DFT results

formula & case & method & remark & result \\
\hline
a-InGaZnO (In:Ga:Zn = 2:1:3) & O atom (bonded to 1 In, 1 Ga and 2 Zn; 3.84 Å from the defect) at interstitial H (charge +1; as a hydroxyl; nearest metals In at 2.5 Å, In at 2.7 Å, In at 2.8 Å, Zn at 2.9 Å and Zn at 3.1 Å) & r2SCAN meta-GGA & such values missed their lab check; a learned potential made the glass; the sign means little, as η is near 1 & nuclear quadrupole coupling constant C_Q of ¹⁷O -2.67 MHz; quadrupolar asymmetry parameter η$_{Q}$ 0.94 \\
bare Ru(0001) & band of the antisymmetric Mo-Cl stretch of Cl bonded to Mo and Ru (one mode per cell) at the reacting site after the step MoCl4* → MoCl3* + Cl* (earlier: MoCl5 dissociates at its bond to Cl), 1.0 nm² cell & rev-vdW-DF2 & not checked against measurements; the product may have lower forms & out-of-plane IR intensity per cell 0.9 km/mol \\
Ta(NtBu)(NEt2)3 adsorbed on fluorinated rutile TiO2(110), with 5.2 terminal F and 5.2 bridging F per nm² & non-dissociative adsorption, θ = 0.65 nm⁻² & r²SCAN+rVV10 & not checked against measurements; the gap nearly closes, so it's sensitive to the cell and method; depends on the slab's thickness; the surface is metastable, as it has a lower form & energy of adsorption, negative when adsorption is favorable -2.05 eV \\
polar orthorhombic (Pca21) ZrO2 with Ba on 3.12% of the cation sites and Nb on 6.25% of the cation sites & stress-free, one quasi-random Zr29Nb2BaO64 cell, uniform polarization reversal with oxygen crossing the cation planes, through Pbcm & DFT-LDA & not checked against measurements & switching barrier E$_{b}$ 113.1 meV per formula unit; end-point energy difference of the switching path (final minus initial) at fixed dopant arrangement -0.1 meV per formula unit; P$_{sp}$ (half the switching charge along c) 65.3 μC cm⁻² \\
one Si atom on free-standing pristine graphene & - & transition-state theory on rev-vdW-DF2 on r²SCAN+rVV10 geometries & not checked against measurements; bonds of the sheet break open; the atom probably desorbs more easily than it passes; assumes that the spin changes freely; rough, by a factor of ten or more; no tunnelling & common logarithm of the rate per second of passage over the barrier through the sheet, from where it lands, at 25 °C -95.7; common logarithm of the rate per second of passage over the barrier through the sheet, from where it lands, at 400 °C -36.0 \\
dissociation of adsorbed Zr(C$_{2}$H$_{5}$)I$_{3}$ into Zr(C$_{2}$H$_{4}$)I$_{3}$* and H* on Al-terminated ZrAl$_{3}$(110) (D0₂₃ structure) & - & harmonic transition-state theory on r²SCAN+rVV10//rev-vdW-DF2 & the same calculation in rev-vdW-DF2 missed its lab check on barriers; the barrier may be too low, as DFT didn't follow the whole path & lg(k$_{fwd}$/s⁻¹) at 200 °C 6.8; lg(k$_{fwd}$/s⁻¹) at 300 °C 7.9; lg(k$_{fwd}$/s⁻¹) at 400 °C 8.7; log10(k$_{rev}$/s⁻¹) at 300 °C, per site at unit coverages 6.9 \\
the gas-phase dissociation SnH3(hmds)⁻ → SnH2(hmds)⁻ + H & hmds: bis(trimethylsilyl)amido & ωB97M-V//ωB97X-D3(BJ) & not checked against measurements & D(0 K) 0.92 eV \\
bare monoclinic HfO2(001) & C atom (in C10H30N5Ta; bonded to 3 H and N; one of 10 alike) of reacted Ta(NMe2)5 (split into C8H24N4Ta (on Hf and O) and C2H6N (on Hf)), coverage 0.95 per nm² & HSE06 ΔSCF on r²SCAN+rVV10 geometries & not checked against measurements; the surface is metastable, as it has a lower form; includes a rearrangement of the slab; other products may be lower & C 1s BE shift, ref. C bonded to 3 H and N in gaseous Ta(NMe2)5 -0.08 eV \\
initially clean Au(100) after adsorption of 0.7 H atoms per nm² & 1.34 nm^2 surface supercell & r²SCAN+rVV10 & - & average Bader charge, before surface modification, on surface Au atoms that receive 1 added H -0.04 e; average Bader charge on surface Au atoms with 1 added H, after surface modification 0.01 e; d$_{bb}$(Au–Au), mean over intact back bonds, before modification, surface Au bonded to 1 added H 2.891 Å; mean d(Au–Au) of intact back bonds, post-modification, surface Au with 1 added H 2.931 Å \\
hydroxylated bixbyite Y2O3(111), with 3.1 bridging OH per nm² & reaction O-H* + AlMe3 → O-AlMe2* + CH4 (first ligand exchange), 1.94 nm² cell & r²SCAN+rVV10 & not checked against measurements & adsorption energy before reaction (negative if bound) -2.79 eV; overall reaction energy, from separated reactants to separated products -2.05 eV; energy of the separated products relative to the separated reactants, at the best site found -2.76 eV; energy of the adsorbed products relative to the separated reactants, before desorption -2.24 eV; desorption energy of the volatile product 0.19 eV \\
reaction Ni(CH2CHCH2)2* → Ni(CH2CHCH2)(CH2CHCH)* + H* on Ni-terminated δ-Ni2Si(100) (axes b < a < c) precovered with 7.6 H per nm² & cell cross-section 1.05 nm^2 & harmonic transition-state theory on optB88-vdW//rev-vdW-DF2 & the same calculation in rev-vdW-DF2 missed its lab check on clean surfaces' barriers; the layer rearranges into a higher form than its reference, and a lower one may exist; may be too fast, as any rise to the separated fragments isn't counted & lg(k$_{fwd}$/s⁻¹) at 200 °C 3.2; lg(k$_{fwd}$/s⁻¹) at 300 °C 4.8; lg(k$_{fwd}$/s⁻¹) at 400 °C 5.9; log10 of the reactive sticking probability at 300 °C, assuming no blocking by the layer 0.0 \\
a-GaZnO (Ga:Zn = 1:2) & O atom (bonded to 1 Ga and 2 Zn; 3.19 Å from the defect) at interstitial H (charge +1; as a hydroxyl; nearest metals Ga at 2.2 Å, Ga at 2.4 Å, Zn at 2.5 Å, Zn at 2.7 Å and Zn at 2.9 Å) & LAK on r²SCAN geometries & such values missed their lab check; a learned potential made the glass & nuclear quadrupole coupling constant C_Q of ¹⁷O 3.79 MHz \\